Simulation summary

PBEsol on r2SCAN geometries run on W (wolfram) (#223), dissolved La (remark: the same calculation in r2SCAN missed its lab check on differences between solutes) finished: Q_vac (equilibrium, from the most stable site) = 5.23 eV